Simulation summary

diffusion of the pair of substitutional Cu and a vacancy on Ru sites along the Σ7 (321)[-111] symmetric tilt grain boundary in CsCl-type RuAl; PBEsol (remark: not checked against measurements); migration barrier (along [-111]) 2.99 eV; migration barrier (along [1-45]) 2.99 eV; migration barrier in the easiest direction minus the bulk's 0.64 eV; migration barrier in the easiest direction minus the bulk's, plus the segregation energy -0.83 eV
Ga7AlAs8 in F-43m, Ru on Ga's site, an ordered alloy, on the 4a site with 4 As neighbours at a mean 2.46 Å, with the pure elements as reservoirs; r²SCAN with HSE06 band edges (remark: not checked against measurements); formation energy with Fermi level in mid gap 2.25 eV; most stable charge with Fermi level in mid gap 0.00 e
clean Al(111), C atom (in C5H5; bonded to H and 2 C, and to Al of the surface) of the adsorbed product of the step CoCp2 → Co(C5H5)* + C5H5*, 0.91 nm⁻² coverage; PBEsol ΔSCF on r²SCAN+rVV10 geometries (remark: its lab check passed, but had no case like this; the product may have lower forms); core-level C 1s binding energy (from the Fermi level, calibrated to one measured line) 284.33 eV
the aqueous oxidation of the Ge-Si bond of Ge(OH)3-SiH3 (a cluster model of SiGe) by ClO⁻, 3 further explicit waters, etchant at 1 mol/L, multistep oxidation; PBE0-D3(BJ)/SMD//B3LYP-D4 (remark: this method missed its lab check; the change with temperature is unreliable; only the oxidant's O transfer was searched, and its Cl transfer may be much faster; ωB97M-V's barriers for Ge and SiGe are far above those from measured etch rates); log10 of the Eyring rate per bond in s⁻¹ (80 °C, 1 mol/L of etchant) 6.1
non-crystalline In-Zn oxide of metal composition In:Zn = 1:5, Zn atom (bonded to 4 O at 1.94 to 2.04 Å) (the lower in coupling of 2 such), non-defective cell, melt-quench realization 3; HSE06 on r²SCAN geometries (remark: such values missed their lab check; a learned potential made the glass); quadrupole coupling C_Q of ⁶⁷Zn 10.8 MHz
shorted metal/AlN/metal structure ((0001)-oriented wurtzite film, Ru(0001) electrodes), 8 cation planes thick, hcp Ru strained to fit the film, abrupt single-domain model, with 1/3 H added for each outermost cation at its top interface, at the bottom electrode; PBEsol on r²SCAN+rVV10 geometries (remark: the same calculation in r2SCAN+rVV10 missed its lab check; sensitive to the k-mesh; includes any change in the interface's bonding); change in the electron barrier on polarization switching (pointing away from the electrode minus toward it) -0.24 eV
V_O with added S near the a-HfO2/a-In2O3 interface, d_int = 2.4 Å (in a-In2O3, from interface #1); HSE06 (remark: one site in one model; a metastable level; the glass itself may hold the carrier; includes a wider rearrangement of the stack; this method missed its lab check); transition level above valence band of amorphous In2O3 (+3/+2) 1.41 eV
CF2C(O)CC(CF3)O(ads) → CF2C(O)CC(CF2)O(ads) + F(ads) on Al/Cu-terminated η2-CuAl(001) in the b < c < a axis setting; harmonic transition-state theory on optB88-vdW//rev-vdW-DF2 (remark: the same calculation in rev-vdW-DF2 missed its lab check on barriers); log10 of the forward rate constant in s⁻¹ (200 °C) 8.9; log10 of the forward rate constant in s⁻¹ (300 °C) 9.5; log10 of the forward rate constant in s⁻¹ (400 °C) 10.0; log10 of the backward rate constant in s⁻¹ (300 °C, per site at unit coverages) -3.7
the reaction N2H4* → 2 NH2* on Mo(321) precovered with 1.2 PhEt per nm², 1.67 nm² cell, PhEt: ethylbenzene; RPBE//rev-vdW-DF2 (remark: the clean surface's cell may differ in width); energy of the transition state less that on the clean surface, both relative to the gas 0.32 eV
O vacancy with added H near the interface of orthorhombic Hf0.5Zr0.5O2(100) on amorphous SiO2, d_int = 1.9 Å (in a-SiO2, from interface #1); HSE06 (remark: one site in one model; the defect moves or rebonds away from this site; a nearby site is lower; a lower state of another sort isn't counted; the passivant doesn't stay bonded at the defect; not checked against measurements); binding energy (positive if bound) relative to interstitial H 2.8 Å into the amorphous SiO2 (Fermi level at the VBM of orthorhombic Hf0.5Zr0.5O2) -0.43 eV
initially bare Ru(10-10), after adsorbing 6.5 F per nm², removal of one surface atom as Ru(g), 0.92 nm² cell; RPBE//r²SCAN+rVV10 (remark: not checked against measurements; an upper bound; its electronic state is in doubt; r2SCAN+rVV10's magnetism here may be an artefact); removal energy (at the easiest site found, with any ligands taken from the surface) 6.43 eV
cubic aluminium antimonide, interstitial oxygen, neutral charge state; PBEsol (remark: from a small supercell, whose images affect the defect strongly; rough, as an atom is too loosely held to be harmonic); on-site force constant of O (softest direction) 0.4 eV/Å²; on-site force constant of O (intermediate direction) 2.9 eV/Å²; on-site force constant of O (stiffest direction) 40.9 eV/Å²
[Ce(C2F3O2)(H2O)8]2+ (solvent: water), tricapped trigonal prismatic, doublet, ligand bound by 1 carboxyl O; ligand, in any protonation state: trifluoroacetate; B3LYP-D4/C-PCM with 12 explicit outer waters; mean bond length from Ce to the ligand's carboxyl O 2.588 Å; mean bond length from Ce to water 2.616 Å; number of hydrogen bonds donated to the outer waters 14; number of hydrogen bonds accepted from the outer waters 5
elementary step Al(CH3)2F* + * → Al(CH3)2* + F* on NiAl(100) with Al termination; optB88-vdW//rev-vdW-DF2 (remark: the same calculation in rev-vdW-DF2 missed its lab check); activation barrier from the adsorbed reactant 0.46 eV; energy of the transition state relative to the gas-phase reactant -1.45 eV
monoclinic HfO2 (P21/c) alloyed with Sr and Nb at 6.25% and 12.5% of the metal sites, respectively, stress-free, Hf26Nb4Sr2O64 SQS supercell, one configuration; LDA (remark: not checked against measurements); mean optical permittivity 5.18
InGaZnO4 quenched into the amorphous state at 3 K ps⁻¹, O atom (bonded to 3 In; 2.83 Å from the defect) at interstitial H (charge +1; as a hydroxyl; nearest metals Ga at 2.5 Å, In at 2.7 Å, Ga at 2.9 Å, In at 3.1 Å and Zn at 3.1 Å); r2SCAN (remark: not checked against measurements; a learned potential made the glass; without the cell's charged background, about 0.2 eV higher per unit of positive charge; with the core hole its sign may differ); initial-state O 1s binding-energy shift (relative to its element's mean in the defect-free film) -0.48 eV; initial-state O 1s binding-energy shift (relative to the same atom without the defect) 0.07 eV
HfSiO4 in I41/amd, Co on Hf's site, charge -1, spin 2, about C2v symmetry, nucleus: O with 1 Si at 1.63 Å, 1 Co at 2.03 Å and 1 Hf at 2.23 Å, 2.03 Å from the atom with the most spin, mean of 2 alike; HSE06; isotropic ¹⁷O hyperfine coupling a -17.0 MHz; axial ¹⁷O hyperfine coupling b (A∥ = a + 2b) -2.73 MHz; net spin on the atom (in its Voronoi cell) 0.085 electrons; net s spin on the atom (in its PAW sphere) 0.008 electrons; net p spin on the atom (in its PAW sphere) 0.072 electrons
arsenic vacancy near the interface of (110)-oriented GaAs with HfO2, 7.1 Å from interface 1 toward the GaAs bulk, top (110) GaAs/HfO2 boundary, bonds to 4 Ga; HSE06 (remark: one site in one model; a metastable level; this method missed its lab check); transition level above valence band of amorphous HfO2 (+1/0) 4.14 eV; transition level below conduction band of amorphous HfO2 (+1/0) 1.41 eV; transition level above valence band of GaAs (0/-1) 0.54 eV; transition level below conduction band of GaAs (0/-1) 0.71 eV; transition level above valence band of amorphous HfO2 (0/-1) 3.94 eV; transition level below conduction band of amorphous HfO2 (0/-1) 1.62 eV
reactant complex of the gas-phase abstraction Ni(EtCp)2 + F → Ni(cyclo[C(CHCH3)CHCHCHCH])(EtCp) + HF, total electron spin 1/2; r²SCAN-D4//ωB97X-D3(BJ) (remark: not checked against measurements); enthalpy at 298 K relative to the separated reactants -255.5 kJ/mol
hexagonal La2O3 in P-3m1, F on O's site next to Zr on La's site, charge +1, spin 1/2, on the O site with 6 La at a mean 2.73 Å, about C1 symmetry, nucleus: La with 7 O at 2.31 to 2.80 Å, 3.73 Å from the atom with the most spin; PBEsol on HSE06 geometries; net spin on the atom (in its Voronoi cell) 0.013 electrons
an adlayer of CH on Al-terminated D023-ZrAl3(110), 1.47 nm² cell; RPBE//rev-vdW-DF2 (remark: not checked against measurements; the surface itself rearranges); mean formation energy per adsorbate (10.2 per nm², against CH4(g) and H2(g)) 1.96 eV
baddeleyite-type hafnium(IV) oxide, interstitial tungsten, N↑ − N↓ equivalent to 0 μB at q = 0 and 1 μB at q = -1; HSE06 (remark: the spin is unsure; a lower electronic state was found; such values missed their lab check); relaxation energy (charge 0, from the geometry of charge -1) 1.04 eV; Huang Rhys factor (charge 0, from the geometry of charge -1) 36; effective phonon energy (charge 0, along the 0/-1 configuration coordinate) 23 meV; effective phonon energy (charge -1, along the 0/-1 configuration coordinate) 22 meV
the aqueous cleavage of the Si-Si bond of SiF3-SiH3 (a cluster model of silicon) by HF2⁻ with NH4⁺, 3 further explicit waters, etchant at 1 mol/L, its parts already together, associative path; DLPNO-CCSD(T)/CBS//B3LYP-D4 plus ωB97M-V/SMD solvation (remark: this method missed its lab check); Gibbs energy barrier at 25 °C (largest rise from the reactants or any minimum reached first) 66.5 kJ/mol; log10 of the Eyring rate per bond in s⁻¹ (25 °C, 1 mol/L of preassociated etchant) 1.1
cleavage of the Si–N bond of the silicon nitride cluster model Si(NH2)2(OH)-NHSiH3 by H3PO4 in aqueous solution, with 6 extra explicit water molecules and 1 M etchant, via an associative route other than the lowest route identified; ωB97M-V/SMD//B3LYP-D4 (remark: this method missed its lab check; rough, as a constrained structure stands in for a saddle; ωB97M-V's Si-N barriers are far below those from measured etch rates); Gibbs energy barrier at 25 °C (largest rise from the reactants or any minimum reached first) 65.3 kJ/mol
amorphous multicomponent oxide with In, Ga and Zn cations in a mole ratio of 2:1:1, O atom (bonded to 3 In; 3.44 Å from the defect) at an O vacancy with one H 2.3 Å away (charge -1; as H on metal; the missing O was bonded to 1 In, 1 Ga and 1 Zn; the metals nearest to the vacant site are Ga at 1.6 Å, In at 1.8 Å, Zn at 2.6 Å, Zn at 2.9 Å and Ga at 3.4 Å); LAK on r²SCAN geometries (remark: such values missed their lab check; a learned potential made the glass; metals trap two of the electrons, and in HSE06 such forms are almost never as stable as charge +1); quadrupole coupling C_Q of ¹⁷O 3.52 MHz
amorphous In-Ga-Zn oxide (In:Ga:Zn = 3:1:1), In atom (bonded to 5 O; 3.52 Å from the defect) at an O vacancy (charge +2; the missing O was bonded to 2 In and 1 Ga; nearest metals Ga at 2.1 Å, In at 2.2 Å, In at 2.3 Å, In at 3.1 Å and Zn at 3.4 Å); r2SCAN (remark: not checked against measurements; a learned potential made the glass; without the cell's charged background, about 0.2 eV higher per unit of positive charge; with the core hole its sign may differ); initial-state In 1s binding-energy shift (relative to its element's mean in the defect-free film) 0.24 eV; initial-state In 1s binding-energy shift (relative to the same atom without the defect) -0.23 eV
SiO2 on strain-free, (001)-oriented Si0.25Ge0.75, Ge atom (bonded to 1 F at 1.75 Å, 1 Si at 2.45 Å and 2 Ge at 2.47 to 2.50 Å; bonded to the added F; 0.5 Å into the Si0.25Ge0.75 from the interface) at a Ge dangling bond (backed by two Ge and one Si) with added F (charge 0; 0.2 Å into the amorphous SiO2 from the interface) in a stack; r²SCAN ΔSCF on HSE06 geometries (remark: atoms' shifts narrowly missed their lab check; one small model of the interface; the alloy is an ordered stand-in); core-level Ge 2p binding-energy shift (relative to the mean line inside the Si0.25Ge0.75 without the defect) 0.80 eV
baddeleyite (zirconium(IV) oxide), titanium-on-zirconium substitution adjacent to an oxygen interstitial, charge -1, spin 1/2, about C1 symmetry, nucleus: O with 1 O at 2.04 Å and 3 Zr at 2.09 to 2.22 Å, 2.04 Å from the atom with the most spin; HSE06 (remark: this charge is never the stable one); net p spin on the atom (in its PAW sphere) 0.342 electrons
α-cristobalite SiO2(101) with 4.9 single silanols per nm², reaction Zr-O-H* + SiH3(NiPr2) → Zr-O-SiH3* + HNiPr2 (next cycle's ligand exchange; following O-H* + ZrCl4 → O-ZrCl3* + HCl and then O-ZrCl3* + H2O → O-ZrCl2(OH)* + HCl and then O-ZrCl2(OH)* + H2O → O-ZrCl(OH)2* + HCl and then O-ZrCl(OH)2* + H2O → O-Zr(OH)3* + HCl; the grafted Zr is bonded to one O and one OH of the surface), 1.63 nm² cell; rev-vdW-DF2//r²SCAN+rVV10 (remark: r2SCAN+rVV10 missed its lab check on barriers; a higher saddle may lie on the way); activation barrier (from an intermediate) 0.37 eV; transition-state energy (relative to the separated reactants) -0.82 eV
tetragonal CNTi2 in I41/amd, fluorine hopping between interstitial positions, in its stable configuration F displaces N and occupies its site, along [001], where diffusion is fastest, HF and H2 partial pressures of 1 bar each, dilute limit assumed, compound formation neglected; r²SCAN+rVV10 + harmonic transition-state theory on rescaled r²SCAN geometries and vibrations (remark: not checked against measurements; the lowest interstitial has a host atom off its site, which may take a high barrier to reach; in the undisturbed crystal it would dissolve less, bind to vacancies much more strongly and perhaps move faster; reaching this path from the most stable site may cost more); log10 of the permeability in atoms/(m s) (100 °C) -62.8; log10 of the permeability in atoms/(m s) (400 °C) -27.1; log10 of the permeability in atoms/(m s) (800 °C) -10.4
gallium monoarsenide (GaAs) in F-43m, ordered alloy with Sn substituting for 1 of 8 Ga atoms, charge-neutral Ga7SnAs8 cell with F-43m symmetry, under [111] uniaxial tensile stress, remaining stresses zero; r2SCAN; transverse strain (perpendicular to the load and to [1-10], at 15% tensile strain) -2.3 %; transverse strain (perpendicular to the load and to [1-10], at 16.4% tensile strain) -2.4 %; transverse strain (perpendicular to the load and to [1-10], at 17.5% tensile strain) -2.4 %; transverse strain (perpendicular to the load and to [1-10], at 18.1% tensile strain) -2.4 %; transverse strain (perpendicular to the load and to [1-10], at 18.8% tensile strain) -2.4 %; transverse strain (perpendicular to the load and to [1-10], at 20% tensile strain) -2.4 %
a shorted capacitor of wurtzite Al0.86B0.14N (0001) between Al(111) electrodes, 8 cation planes thick, ordered alloy with zigzag chains of the rarer cation, fcc Al strained to fit the film, abrupt single-domain model; HSE06 band edges on the r²SCAN+rVV10 line-up (remark: this method missed its lab check; the electrode is strained by up to 5.2%; an electrode reconstructed); electron barrier (interface that the polarization points away from) 2.80 eV; electron barrier (interface that the polarization points toward) 2.84 eV; hole barrier (interface that the polarization points away from) 3.11 eV; hole barrier (interface that the polarization points toward) 3.08 eV